Relaxed structures from a DFT study of interstitial H in amorphous Sn-Zn oxide (Sn:Zn = 1:1)

They can include metastable forms and reference structures, such as a clean host or a free molecule. Learned potentials proposed many of the starting structures, and made any amorphous part.

A periodic cell (HO93Sn31Zn31, charge +1), relaxed in r2SCAN:
156
Lattice="12.5243 0 0 0 12.5243 0 0 0 12.5243" pbc="T T T"
Sn 5.975 1.845 0.138
Zn 4.867 5.547 0.108
Sn 11.812 5.897 0.056
O 7.8 3.074 0.165
O 0.963 6.93 0.242
Zn 1.088 10.202 0.209
Sn 4.197 8.729 0.295
Zn 8.227 11.423 0.335
O 3.966 1.42 0.408
O 6.181 8.844 0.422
O 9.755 0.262 0.452
O 1.471 2.199 0.948
O 10.87 7.508 0.923
Sn 3.238 3.219 1.148
O 5.24 3.777 1.229
Zn 2.598 0.448 1.328
O 4.006 6.952 1.258
Zn 2.02 6.264 1.629
O 12.223 4.834 1.655
Sn 12.322 2.91 1.865
Zn 8.504 3.735 1.922
Sn 9.037 7.325 1.945
Zn 11.631 9.048 1.857
O 6.409 1.604 2.12
O 10.221 2.62 2.057
O 0.744 9.962 2.06
O 4.285 9.565 2.227
O 7.83 10.83 2.153
O 9.32 5.442 2.307
Zn 6.384 9.495 2.259
Sn 10.201 0.644 2.359
O 2.427 4.557 2.386
O 12.215 0.861 2.452
O 10.842 11.279 2.714
O 7.221 7.725 2.761
O 9.946 8.88 2.828
O 2.327 11.986 2.923
Zn 6.829 12.512 2.97
O 3.695 2.361 3.114
Zn 4.074 7.549 3.144
O 2.145 7.377 3.206
Sn 0.34 11.525 3.243
Sn 5.693 3.177 3.314
O 8.694 0.298 3.605
O 7.56 3.897 3.621
Sn 9.178 10.499 3.703
O 0.401 3.188 3.825
Sn 3.752 10.855 3.801
O 5.702 11.209 3.833
Sn 2.623 3.782 4.246
Zn 9.012 5.053 4.301
O 4.561 4.536 4.398
O 0.066 9.882 4.555
Zn 12.435 4.984 4.731
O 9.113 7.001 4.659
O 12.104 7.019 4.696
O 5.151 7.508 4.684
Sn 1.232 8.208 4.685
Sn 7.176 7.671 4.806
O 2.938 9.426 4.869
O 7.794 9.583 4.851
O 5.932 2.045 4.987
O 0.205 12.432 5.104
Zn 12.232 1.839 5.153
O 1.76 5.21 5.302
O 9.977 11.411 5.331
Zn 4.255 1.318 5.407
O 3.623 12.067 5.46
Zn 9.018 0.624 5.573
O 10.624 4.947 5.633
Zn 6.481 10.812 5.641
O 2.666 2.402 5.777
O 10.344 1.929 5.868
Zn 5.093 5.569 5.934
O 6.97 6.2 6.136
Sn 10.611 7.135 6.053
Sn 11.672 10.799 6.139
Zn 3.97 8.329 6.234
Zn 1.926 12.11 6.221
O 7.319 12.474 6.218
Zn 6.902 2.847 6.408
O 0.11 3.128 6.601
O 1.823 7.813 6.566
O 10.624 9.114 6.554
O 5.594 9.388 6.644
Zn 2.05 5.886 7.088
O 0.945 10.572 7.145
Sn 10.693 3.498 7.151
O 3.967 6.538 7.275
O 8.589 3.727 7.363
O 5.885 4.299 7.366
O 9.214 6.755 7.535
Sn 1.809 2.568 7.63
O 1.221 0.64 7.743
O 11.912 7.128 7.77
Zn 0.716 8.562 7.942
O 7.865 10.383 7.941
Sn 7.54 5.605 8.031
O 6.552 1.784 8.146
Zn 9.663 9.851 8.134
O 11.178 11.4 8.08
Sn 7.18 12.337 8.192
O 3.708 2.123 8.361
O 1.763 4.415 8.369
Sn 6.196 9.345 8.528
O 11.262 2.305 8.816
O 10.842 4.794 8.84
O 6.289 7.155 8.843
Sn 0.638 11.604 8.943
Zn 10.619 0.519 8.998
Zn 8.282 2.493 8.959
Sn 5.3 3.218 9.016
O 4.123 8.893 8.96
O 8.742 0.563 9.117
O 5.675 11.382 9.109
Sn 10.47 6.762 9.165
Sn 4.258 6.775 9.274
O 7.052 4.166 9.647
O 9.982 8.69 9.601
O 1.156 9.625 9.572
O 4.224 4.779 9.743
O 2.293 6.594 9.862
O 2.519 11.954 9.904
O 8.584 6.205 9.983
Zn 3.459 1.242 10.156
Sn 3.108 10.062 10.196
O 1.86 2.424 10.371
Sn 11.242 3.573 10.431
Sn 2.204 4.512 10.374
O 6.901 9.358 10.393
O 12.072 12.502 10.411
O 9.267 2.957 10.551
O 5.224 2.1 10.743
O 11.577 7.208 10.883
Zn 1.133 7.643 10.992
O 0.278 4.702 11.057
Zn 6.112 11.144 11.073
O 4.808 7.331 11.212
Sn 8.221 4.633 11.276
Sn 6.887 7.677 11.435
Zn 0.685 1.425 11.6
Sn 10.256 8.769 11.596
O 9.295 10.544 11.564
H 2.08 12.063 11.577
O 4.389 10.493 11.663
Zn 10.905 11.644 11.726
O 10.205 4.881 11.855
O 2.374 9.029 11.851
O 11.561 2.362 12.091
O 6.771 0.024 12.202
O 3.124 4.579 12.183
O 6.816 5.783 12.161
Zn 9.535 2.027 12.269
O 11.756 9.931 12.281
O 1.538 12.124 12.395
O 8.645 7.833 12.451

A periodic cell (HO93Sn31Zn31, charge +1), relaxed in HSE06:
156
Lattice="12.5243 0 0 0 12.5243 0 0 0 12.5243" pbc="T T T"
Sn 11.802 5.877 0.046
Sn 5.972 1.85 0.147
Zn 4.859 5.551 0.122
O 7.789 3.083 0.157
Zn 1.075 10.211 0.202
O 0.941 6.906 0.26
Sn 4.178 8.733 0.304
Zn 8.229 11.434 0.325
O 9.763 0.261 0.438
O 3.975 1.44 0.449
O 6.155 8.842 0.442
O 10.85 7.497 0.891
O 1.467 2.204 0.976
Sn 3.237 3.222 1.161
Zn 2.581 0.45 1.318
O 5.229 3.79 1.252
O 3.99 6.967 1.264
O 12.205 4.806 1.63
Zn 2.014 6.268 1.65
Zn 11.613 9.051 1.822
Sn 12.332 2.905 1.903
Zn 8.512 3.741 1.913
Sn 9.031 7.324 1.913
O 10.235 2.598 2.026
O 6.406 1.621 2.121
O 0.72 9.972 2.051
O 4.269 9.571 2.223
O 7.835 10.836 2.154
Sn 10.208 0.628 2.335
O 9.319 5.457 2.298
Zn 6.383 9.502 2.272
O 2.42 4.547 2.398
O 12.209 0.853 2.465
O 10.842 11.271 2.708
O 7.241 7.723 2.756
O 9.93 8.873 2.801
O 2.316 11.963 2.907
Zn 6.837 -0.001 2.971
O 3.709 2.382 3.142
O 2.138 7.364 3.238
Zn 4.063 7.578 3.159
Sn 0.332 11.516 3.243
Sn 5.704 3.195 3.312
O 8.716 0.302 3.585
O 7.558 3.921 3.602
Sn 9.178 10.486 3.683
O 0.395 3.189 3.839
Sn 3.744 10.854 3.79
O 5.688 11.213 3.821
Sn 2.651 3.806 4.256
Zn 9.037 5.061 4.287
O 4.578 4.548 4.407
O 0.085 9.882 4.559
O 9.124 7 4.675
O 12.118 7.023 4.731
O 5.182 7.531 4.681
Sn 1.235 8.211 4.702
Zn 12.449 4.977 4.768
Sn 7.198 7.66 4.794
O 2.952 9.416 4.848
O 7.787 9.574 4.825
O 5.936 2.062 4.975
O 0.191 12.421 5.096
Zn 12.223 1.839 5.165
Zn 4.239 1.325 5.322
O 1.773 5.195 5.325
O 9.983 11.381 5.302
O 3.603 12.078 5.417
Zn 9.035 0.6 5.554
O 10.634 4.944 5.645
Zn 6.479 10.804 5.633
O 2.675 2.421 5.77
O 10.336 1.934 5.879
Zn 5.114 5.584 5.953
Sn 10.618 7.132 6.063
Sn 11.671 10.792 6.13
O 6.975 6.242 6.169
Zn 3.988 8.341 6.24
Zn 1.919 12.114 6.212
O 7.331 12.462 6.228
Zn 6.869 2.844 6.434
O 0.109 3.115 6.62
O 1.834 7.824 6.567
O 10.639 9.11 6.553
O 5.573 9.43 6.685
Zn 2.071 5.892 7.105
O 0.941 10.586 7.135
Sn 10.69 3.497 7.155
O 3.977 6.552 7.297
O 8.597 3.742 7.382
O 5.899 4.314 7.39
O 9.234 6.747 7.53
Sn 1.827 2.579 7.608
O 1.253 0.652 7.75
O 11.911 7.138 7.773
Zn 0.716 8.571 7.937
Sn 7.557 5.606 8.044
O 7.861 10.375 7.967
Zn 9.662 9.829 8.13
O 11.191 11.402 8.052
O 6.545 1.78 8.16
Sn 7.185 12.333 8.191
O 3.711 2.157 8.369
O 1.78 4.401 8.378
Sn 6.191 9.354 8.55
O 11.227 2.312 8.812
O 10.886 4.794 8.824
O 6.294 7.16 8.869
Sn 0.649 11.61 8.925
Zn 10.621 0.513 8.977
Zn 8.282 2.49 8.961
Sn 5.306 3.226 9.035
O 4.128 8.892 8.996
O 8.74 0.557 9.101
O 5.691 11.393 9.114
Sn 10.481 6.745 9.157
Sn 4.27 6.772 9.29
O 9.974 8.661 9.603
O 1.161 9.648 9.554
O 7.043 4.156 9.657
O 4.226 4.782 9.752
O 8.612 6.143 9.931
O 2.308 6.578 9.872
O 2.521 11.94 9.902
Zn 3.456 1.244 10.132
Sn 3.089 10.051 10.204
O 1.878 2.428 10.398
Sn 11.234 3.578 10.416
Sn 2.208 4.499 10.379
O 6.874 9.359 10.413
O 12.071 12.475 10.384
O 9.263 2.969 10.551
O 5.221 2.105 10.76
O 11.57 7.191 10.876
O 0.276 4.697 11.044
Zn 1.144 7.6 11.016
Zn 6.069 11.167 11.078
O 4.795 7.336 11.229
Sn 8.216 4.63 11.262
Sn 6.851 7.697 11.461
Zn 0.682 1.435 11.595
Sn 10.25 8.744 11.584
O 9.299 10.514 11.58
H 2.066 12.065 11.556
O 4.361 10.479 11.67
Zn 10.903 11.618 11.706
O 10.197 4.881 11.844
O 2.362 9.023 11.854
O 11.559 2.361 12.041
O 6.816 5.792 12.124
O 6.751 0.028 12.22
O 3.121 4.563 12.189
Zn 9.556 2.048 12.275
O 11.748 9.901 12.265
O 8.628 7.823 12.432
O 1.535 12.13 12.376

A periodic cell (HO93Sn31Zn31, charge -1), relaxed in r2SCAN:
156
Lattice="12.5243 0 0 0 12.5243 0 0 0 12.5243" pbc="T T T"
Zn 4.904 5.521 0.067
Sn 11.835 5.861 0.061
O 8.716 8.007 0.109
Zn 1.113 10.366 0.108
O 1.026 6.832 0.166
Sn 4.252 8.69 0.198
Zn 8.144 11.426 0.173
Sn 6.126 2.02 0.27
O 7.977 3.152 0.346
O 6.217 8.776 0.375
O 9.751 0.25 0.459
O 4.142 1.483 0.516
O 1.553 2.195 0.905
Zn 2.69 0.324 1.04
O 10.977 7.404 1.057
Sn 3.297 3.194 1.196
O 4.019 6.944 1.217
O 5.276 3.843 1.378
O 12.27 4.779 1.642
Zn 2.063 6.249 1.597
Zn 11.713 9.035 1.804
Sn 12.42 2.865 1.852
Sn 9.152 7.324 2.029
O 0.815 9.982 1.97
O 10.315 2.601 2.095
Zn 8.636 3.765 2.078
O 7.833 10.842 2.068
O 6.513 1.666 2.224
Zn 6.454 9.447 2.163
O 4.362 9.551 2.181
Sn 10.256 0.628 2.346
O 12.282 0.84 2.388
O 2.445 4.543 2.389
O 9.384 5.466 2.52
O 10.904 11.29 2.724
O 7.296 7.724 2.776
O 2.425 11.995 2.796
O 10.032 8.911 2.856
Zn 6.849 12.493 2.922
Zn 4.082 7.597 3.099
O 3.709 2.356 3.223
O 2.148 7.377 3.172
Sn 0.439 11.533 3.161
Sn 5.723 3.216 3.39
O 8.738 0.246 3.591
Sn 9.186 10.523 3.638
O 7.594 3.876 3.731
Sn 3.773 10.834 3.747
O 0.436 3.172 3.838
O 5.7 11.276 3.858
Sn 2.604 3.803 4.268
O 4.535 4.571 4.404
Zn 8.874 5.134 4.48
O 0.127 9.867 4.477
O 12.097 6.995 4.729
O 5.155 7.546 4.66
Sn 1.242 8.168 4.68
Zn 12.402 4.958 4.755
O 9.122 7.112 4.766
Sn 7.16 7.736 4.803
O 2.979 9.385 4.837
O 7.776 9.649 4.791
O 5.865 2.024 5.015
O 0.241 12.419 5.036
Zn 4.126 1.317 5.191
Zn 12.299 1.831 5.19
O 1.739 5.256 5.282
O 9.967 11.334 5.333
O 3.576 12.05 5.399
Zn 9.073 0.586 5.566
O 10.583 4.962 5.687
Zn 6.493 10.864 5.651
O 2.614 2.426 5.809
O 10.409 1.875 5.868
Zn 5.048 5.558 5.936
O 7.002 6.046 5.91
Sn 11.715 10.782 6.045
Sn 10.626 7.105 6.12
O 7.344 0.021 6.245
Zn 4.015 8.361 6.234
Zn 1.936 12.121 6.254
Zn 6.834 2.697 6.469
O 0.093 3.194 6.609
O 1.752 7.824 6.584
O 10.789 9.071 6.624
O 5.677 9.371 6.65
Zn 2.026 5.906 7.084
O 0.945 10.544 7.089
Sn 10.662 3.471 7.153
O 3.939 6.559 7.223
O 8.561 3.613 7.258
O 5.84 4.235 7.355
O 9.124 6.727 7.612
O 1.138 0.67 7.699
Sn 1.783 2.59 7.685
Sn 7.46 5.549 7.839
O 11.847 6.975 7.829
Zn 0.569 8.49 7.938
O 7.917 10.381 7.877
O 11.171 11.421 7.973
Zn 9.714 9.897 8.113
Sn 7.249 12.307 8.214
O 6.546 1.76 8.298
O 3.734 2.189 8.398
O 1.749 4.46 8.361
O 6.27 7.087 8.628
Sn 6.262 9.319 8.569
O 11.26 2.314 8.808
O 10.644 4.753 8.913
O 4.148 8.872 8.947
Sn 0.587 11.519 8.872
Zn 10.66 0.512 8.97
Zn 8.304 2.511 8.97
O 8.798 0.577 9.089
Sn 5.346 3.236 9.132
O 5.75 11.337 9.081
Sn 10.381 6.737 9.25
Sn 4.284 6.781 9.238
O 2.531 11.746 9.406
O 7.231 4.376 9.499
O 10.152 8.742 9.546
O 1.048 9.497 9.572
O 4.215 4.795 9.696
Zn 3.227 1.015 9.909
O 2.321 6.597 9.874
O 1.772 2.394 10.201
Sn 3.033 10.003 10.162
O 7.153 9.153 10.29
O 12.039 12.423 10.337
Sn 2.213 4.512 10.367
O 8.636 6.438 10.38
Sn 11.239 3.531 10.454
O 9.232 2.913 10.596
H 4.538 0.697 10.73
O 11.531 7.194 10.94
O 5.893 2.877 11.039
O 0.278 4.688 11.01
Zn 1.099 7.664 10.96
Zn 5.521 11.897 10.989
O 4.908 7.265 11.162
Sn 8.211 4.602 11.31
Sn 7.053 7.603 11.453
O 4.42 10.422 11.541
O 9.319 10.608 11.462
Zn 0.752 1.267 11.554
Sn 10.234 8.817 11.555
O 2.377 9.006 11.847
Zn 10.928 11.665 11.752
O 10.243 4.787 11.908
O 11.624 2.276 12.049
O 6.757 0.159 12.228
O 3.185 4.498 12.161
O 1.607 12.138 12.189
Zn 9.599 2.059 12.346
O 6.868 5.754 12.278
O 11.738 9.906 12.322

A periodic cell (HO93Sn31Zn31, charge -1), relaxed in HSE06:
156
Lattice="12.5243 0 0 0 12.5243 0 0 0 12.5243" pbc="T T T"
Zn 4.899 5.53 0.077
Sn 11.834 5.846 0.051
O 8.728 7.986 0.089
Zn 1.107 10.365 0.112
O 1.017 6.809 0.172
Sn 4.26 8.689 0.191
Zn 8.148 11.448 0.167
Sn 6.112 2.029 0.272
O 7.968 3.157 0.329
O 9.763 0.255 0.449
O 6.218 8.758 0.367
O 4.136 1.5 0.55
O 1.541 2.21 0.936
Zn 2.667 0.342 1.05
O 10.981 7.379 1.057
Sn 3.289 3.205 1.2
O 4.01 6.965 1.218
O 5.263 3.849 1.384
O 12.259 4.753 1.617
Zn 2.063 6.259 1.612
Zn 11.697 9.033 1.783
Sn 12.431 2.865 1.904
Sn 9.164 7.315 2.002
O 0.791 9.989 1.973
O 10.329 2.582 2.073
Zn 8.634 3.763 2.064
Zn 6.468 9.438 2.148
O 7.835 10.845 2.07
O 6.506 1.683 2.219
O 4.373 9.564 2.172
Sn 10.264 0.615 2.327
O 12.277 0.839 2.421
O 2.441 4.539 2.4
O 9.38 5.469 2.507
O 10.902 11.285 2.718
O 7.322 7.711 2.758
O 10.014 8.907 2.835
O 2.412 11.971 2.797
Zn 6.854 12.506 2.92
Zn 4.068 7.641 3.108
O 3.713 2.374 3.232
O 2.141 7.372 3.198
Sn 0.431 11.525 3.168
Sn 5.725 3.225 3.388
O 8.756 0.246 3.57
Sn 9.183 10.515 3.622
O 7.586 3.896 3.712
Sn 3.775 10.841 3.742
O 0.441 3.175 3.86
O 5.687 11.301 3.86
Sn 2.625 3.813 4.274
O 4.546 4.574 4.409
Zn 8.906 5.125 4.461
O 0.138 9.866 4.486
O 5.189 7.577 4.651
Sn 1.243 8.175 4.692
Zn 12.42 4.958 4.8
O 12.11 6.999 4.769
O 9.136 7.099 4.777
Sn 7.187 7.714 4.771
O 2.994 9.379 4.808
O 7.766 9.632 4.766
O 5.867 2.042 5.01
O 0.224 12.403 5.037
Zn 4.126 1.322 5.169
Zn 12.29 1.827 5.208
O 1.758 5.242 5.296
O 9.971 11.313 5.305
O 3.557 12.059 5.375
Zn 9.085 0.57 5.548
Zn 6.494 10.856 5.644
O 10.595 4.96 5.703
O 2.624 2.443 5.81
O 10.398 1.887 5.871
Zn 5.066 5.572 5.94
O 7.005 6.077 5.931
Sn 11.707 10.769 6.04
Sn 10.625 7.102 6.134
Zn 4.036 8.376 6.231
Zn 1.925 12.118 6.246
O 7.356 0.012 6.253
Zn 6.816 2.708 6.484
O 0.089 3.181 6.633
O 1.763 7.832 6.58
O 10.774 9.069 6.611
O 5.638 9.432 6.695
Zn 2.057 5.91 7.088
O 0.935 10.547 7.084
Sn 10.657 3.471 7.156
O 3.953 6.574 7.233
O 8.567 3.629 7.271
O 5.848 4.249 7.368
O 9.13 6.708 7.621
O 1.168 0.675 7.711
Sn 1.8 2.594 7.677
O 11.832 6.995 7.836
Sn 7.459 5.557 7.851
Zn 0.579 8.487 7.937
O 7.907 10.382 7.894
O 11.179 11.417 7.95
Zn 9.707 9.886 8.108
Sn 7.251 12.31 8.211
O 6.545 1.765 8.3
O 3.744 2.204 8.404
O 1.773 4.449 8.359
O 6.268 7.089 8.632
Sn 6.25 9.338 8.585
O 11.219 2.321 8.801
O 10.668 4.762 8.905
Sn 0.593 11.513 8.858
Zn 10.661 0.505 8.954
Zn 8.304 2.508 8.969
O 4.154 8.866 8.983
O 8.794 0.572 9.078
Sn 5.353 3.246 9.136
O 5.773 11.355 9.104
Sn 4.296 6.776 9.246
Sn 10.38 6.731 9.253
O 2.523 11.727 9.417
O 7.219 4.383 9.507
O 10.139 8.728 9.546
O 1.056 9.504 9.563
O 4.217 4.795 9.697
Zn 3.224 1.009 9.881
O 2.335 6.584 9.874
O 1.778 2.403 10.198
Sn 3.026 9.992 10.167
O 7.145 9.13 10.288
O 12.036 12.392 10.308
Sn 11.235 3.538 10.437
Sn 2.215 4.503 10.363
O 8.639 6.428 10.372
O 9.226 2.936 10.588
H 4.466 0.682 10.813
O 11.518 7.189 10.94
O 5.865 2.84 11.03
O 0.278 4.687 10.991
Zn 1.117 7.637 10.975
Zn 5.5 11.907 11.005
O 4.912 7.259 11.167
Sn 8.219 4.606 11.3
Sn 7.052 7.593 11.448
Zn 0.748 1.278 11.542
Sn 10.229 8.81 11.54
O 4.411 10.406 11.541
O 9.32 10.593 11.474
Zn 10.931 11.649 11.74
O 2.38 9.005 11.849
O 10.246 4.788 11.894
O 11.613 2.266 11.983
O 6.739 0.168 12.249
O 3.18 4.488 12.158
O 1.571 12.15 12.213
Zn 9.616 2.079 12.341
O 6.874 5.75 12.258
O 11.73 9.882 12.31

A periodic cell (HO93Sn31Zn31, charge +1), relaxed in r2SCAN:
156
Lattice="12.5243 0 0 0 12.5243 0 0 0 12.5243" pbc="T T T"
Zn 4.872 5.456 0.028
Sn 5.996 1.863 0.158
O 7.823 3.088 0.155
O 0.984 7.002 0.225
Zn 1.088 10.392 0.171
O 9.8 0.268 0.445
O 6.001 8.882 0.425
Zn 8.278 11.432 0.358
O 4.025 1.352 0.517
Sn 4.059 8.498 0.562
O 10.831 7.523 0.843
O 1.503 2.192 0.974
Sn 3.266 3.165 1.165
O 5.263 3.755 1.213
Zn 2.497 0.373 1.254
O 4.058 6.707 1.389
O 12.352 4.872 1.578
Zn 1.804 6.172 1.697
Sn 12.344 2.925 1.819
Zn 11.628 9.083 1.762
Zn 8.518 3.764 1.893
Sn 9.015 7.346 1.907
O 10.243 2.647 2
O 0.757 9.968 2.018
O 4.224 9.758 2.13
O 7.822 10.815 2.142
O 6.46 1.634 2.151
O 9.36 5.466 2.264
Zn 6.3 9.533 2.27
Sn 10.218 0.663 2.355
O 2.491 4.537 2.404
O 12.213 0.895 2.501
O 7.206 7.752 2.732
O 10.844 11.281 2.681
O 9.962 8.876 2.79
Zn 6.828 12.498 2.943
O 2.301 12.044 2.957
O 3.768 2.394 3.184
O 2.215 7.276 3.236
Sn 0.34 11.513 3.23
Sn 5.723 3.216 3.317
Zn 4.086 6.612 3.357
O 8.697 0.316 3.572
O 7.572 3.965 3.591
Sn 9.184 10.483 3.681
O 0.427 3.207 3.805
Sn 3.727 10.867 3.778
O 5.696 11.193 3.812
Sn 2.597 3.742 4.259
O 4.552 4.747 4.299
Zn 9.076 5.063 4.255
O 0.057 9.857 4.526
O 9.103 6.998 4.632
Sn 1.265 8.204 4.647
O 12.136 7.002 4.684
O 5.149 7.529 4.671
Zn 12.47 4.964 4.812
Sn 7.17 7.668 4.787
O 7.793 9.579 4.842
O 2.89 9.48 4.875
Zn 12.246 1.826 5.137
O 5.9 2.203 5.054
O 0.205 12.409 5.1
O 1.814 5.21 5.313
O 9.985 11.415 5.293
Zn 4.282 1.324 5.429
Zn 9.03 0.625 5.535
O 3.649 12.08 5.457
O 10.628 4.947 5.612
Zn 6.458 10.794 5.622
O 10.349 1.937 5.844
O 2.676 2.408 5.796
Zn 5.117 5.573 6.024
Sn 10.622 7.146 6.015
Sn 11.676 10.783 6.112
O 6.955 6.288 6.221
Zn 3.971 8.348 6.175
Zn 1.944 12.109 6.214
O 7.309 12.481 6.152
Zn 6.954 2.901 6.454
O 1.861 7.808 6.535
O 10.59 9.116 6.499
O 0.118 3.165 6.56
O 5.552 9.419 6.678
Sn 10.702 3.498 7.142
Zn 2.084 5.906 7.102
O 0.948 10.541 7.145
O 3.995 6.591 7.328
O 8.607 3.742 7.388
O 5.903 4.337 7.416
O 9.261 6.741 7.502
O 1.137 0.661 7.669
Sn 1.788 2.571 7.652
O 11.946 7.166 7.734
Zn 0.779 8.569 7.93
O 7.863 10.38 7.93
O 11.167 11.372 8.041
O 6.559 1.798 8.141
Sn 7.572 5.628 8.076
Zn 9.662 9.831 8.102
Sn 7.199 12.356 8.124
O 3.715 2.141 8.335
O 1.778 4.435 8.356
Sn 6.181 9.385 8.553
O 11.281 2.289 8.783
O 10.94 4.782 8.815
Sn 0.643 11.6 8.905
Zn 10.627 0.504 8.95
Zn 8.289 2.492 8.987
Sn 5.296 3.211 9.048
O 6.308 7.189 8.984
O 8.752 0.564 9.074
Sn 10.523 6.746 9.121
O 4.159 8.946 9.127
O 5.712 11.437 9.079
Sn 4.244 6.808 9.331
O 9.925 8.653 9.573
O 1.169 9.586 9.635
O 2.585 11.943 9.563
O 7.056 4.115 9.689
O 4.231 4.794 9.761
O 8.663 6.104 9.901
O 2.282 6.611 9.89
Zn 3.403 1.194 10.083
O 1.807 2.416 10.273
Sn 3.089 10.171 10.254
Sn 11.3 3.54 10.414
Sn 2.207 4.506 10.364
O 6.827 9.429 10.449
O 12.049 12.47 10.354
O 9.321 2.948 10.553
O 5.167 2.073 10.764
O 11.592 7.232 10.839
O 0.293 4.723 11.042
Zn 1.152 7.762 10.977
Zn 6.259 11.279 10.995
Sn 8.255 4.632 11.271
O 4.726 7.266 11.316
Sn 6.773 7.728 11.473
O 9.296 10.565 11.536
Zn 0.758 1.262 11.567
Sn 10.224 8.773 11.556
O 4.405 10.948 11.616
Zn 10.927 11.639 11.71
O 10.239 4.87 11.854
O 2.512 9.125 11.929
O 11.649 2.334 12.072
O 6.835 5.798 12.12
H 3.979 11.697 12.065
O 6.855 0.082 12.217
O 3.125 4.489 12.171
Zn 9.597 2.043 12.277
O 11.762 9.909 12.251
O 1.641 12.144 12.254
O 8.567 7.899 12.433
Sn 11.832 5.936 12.513

A periodic cell (HO93Sn31Zn31, charge +1), relaxed in HSE06:
156
Lattice="12.5243 0 0 0 12.5243 0 0 0 12.5243" pbc="T T T"
Zn 4.869 5.468 0.04
Sn 5.988 1.868 0.165
O 7.812 3.096 0.151
O 0.963 6.983 0.231
Zn 1.087 10.4 0.167
Zn 8.279 11.447 0.348
O 9.808 0.27 0.435
O 5.992 8.88 0.435
O 4.023 1.385 0.541
Sn 4.058 8.512 0.554
O 10.82 7.511 0.82
O 1.496 2.212 1.005
Sn 3.261 3.182 1.169
O 5.253 3.767 1.231
Zn 2.488 0.397 1.265
O 4.041 6.735 1.388
O 12.331 4.853 1.562
Zn 1.802 6.187 1.71
Zn 11.623 9.08 1.735
Sn 12.354 2.928 1.862
Zn 8.523 3.772 1.888
Sn 9.013 7.349 1.884
O 10.261 2.632 1.98
O 0.738 9.981 2.012
O 4.211 9.753 2.124
O 7.831 10.822 2.145
O 6.443 1.642 2.151
Sn 10.23 0.651 2.335
O 9.351 5.484 2.266
Zn 6.302 9.539 2.28
O 2.48 4.536 2.408
O 12.209 0.89 2.515
O 7.228 7.754 2.735
O 10.847 11.277 2.678
O 9.955 8.872 2.767
Zn 6.839 12.507 2.945
O 2.293 12.017 2.95
O 3.77 2.416 3.199
Sn 0.334 11.506 3.233
Sn 5.725 3.229 3.311
O 2.204 7.264 3.268
Zn 4.092 6.641 3.362
O 8.72 0.327 3.553
O 7.563 3.982 3.574
Sn 9.188 10.471 3.66
O 0.428 3.211 3.82
Sn 3.721 10.857 3.768
O 5.685 11.189 3.799
Sn 2.613 3.766 4.261
O 4.556 4.757 4.296
Zn 9.081 5.077 4.252
O 0.079 9.856 4.533
O 9.118 7.006 4.655
O 12.147 7.008 4.727
O 5.181 7.533 4.678
Sn 1.27 8.203 4.671
Zn 12.478 4.961 4.849
Sn 7.194 7.663 4.782
O 7.793 9.573 4.82
O 2.907 9.465 4.863
O 5.9 2.212 5.037
O 0.193 12.397 5.096
Zn 12.239 1.825 5.155
O 1.822 5.198 5.334
O 9.991 11.384 5.265
Zn 4.262 1.33 5.35
O 3.633 12.085 5.419
Zn 9.051 0.602 5.517
O 10.632 4.946 5.63
Zn 6.463 10.789 5.613
O 2.683 2.429 5.786
O 10.346 1.94 5.859
Zn 5.136 5.589 6.027
Sn 10.628 7.143 6.035
Sn 11.676 10.776 6.104
O 6.975 6.295 6.222
Zn 3.99 8.358 6.186
Zn 1.941 12.105 6.207
O 7.324 12.471 6.164
Zn 6.921 2.893 6.473
O 1.866 7.816 6.546
O 10.611 9.111 6.509
O 0.114 3.158 6.58
O 5.551 9.443 6.704
Sn 10.697 3.498 7.147
Zn 2.104 5.908 7.117
O 0.943 10.551 7.14
O 4.003 6.596 7.34
O 8.608 3.75 7.396
O 5.912 4.347 7.432
O 9.268 6.736 7.507
Sn 1.808 2.58 7.628
O 1.169 0.674 7.675
O 11.933 7.167 7.747
Zn 0.766 8.571 7.929
O 7.863 10.376 7.955
O 11.179 11.379 8.015
Sn 7.58 5.623 8.073
Zn 9.666 9.818 8.107
Sn 7.205 12.352 8.124
O 6.553 1.792 8.153
O 3.717 2.168 8.346
O 1.79 4.42 8.365
Sn 6.185 9.387 8.566
O 11.249 2.3 8.781
O 10.947 4.782 8.811
Zn 10.63 0.502 8.934
Sn 0.651 11.605 8.889
Zn 8.289 2.49 8.988
O 6.309 7.191 8.977
O 8.751 0.56 9.059
Sn 5.302 3.215 9.062
Sn 10.517 6.734 9.124
O 4.166 8.937 9.136
O 5.726 11.439 9.076
Sn 4.26 6.798 9.338
O 9.924 8.635 9.582
O 1.168 9.595 9.622
O 2.578 11.923 9.567
O 7.051 4.113 9.691
O 4.232 4.791 9.763
O 8.665 6.076 9.879
O 2.303 6.595 9.896
Zn 3.398 1.198 10.069
Sn 3.073 10.147 10.234
O 1.827 2.421 10.303
O 12.051 12.445 10.33
Sn 11.29 3.545 10.403
Sn 2.209 4.494 10.368
O 6.803 9.423 10.46
O 9.313 2.96 10.555
O 5.176 2.081 10.777
O 11.581 7.215 10.836
O 0.29 4.72 11.027
Zn 1.159 7.726 10.987
Zn 6.218 11.293 10.997
Sn 8.248 4.628 11.259
O 4.733 7.272 11.318
Sn 6.764 7.737 11.489
Zn 0.753 1.266 11.564
Sn 10.227 8.755 11.553
O 9.304 10.539 11.555
O 4.366 10.938 11.6
Zn 10.928 11.617 11.695
O 10.229 4.871 11.845
O 2.513 9.118 11.922
O 11.647 2.333 12.025
H 3.902 11.659 12.048
O 6.841 5.808 12.099
O 6.829 0.081 12.233
O 3.126 4.488 12.171
O 11.765 9.885 12.233
Zn 9.62 2.065 12.284
O 1.639 12.157 12.268
O 8.562 7.897 12.427
Sn 11.824 5.918 12.503
